compound; symmetry; method; remark; result
neodymium gallate (NdGaO₃); #62; r²SCANh; 4f moments left out; magnetic moment 0.0 μB per atom
BaYCuSe₃; #63; r²SCAN; -; "G-modulus 26 GPa; elastic modulus (E) 66 GPa"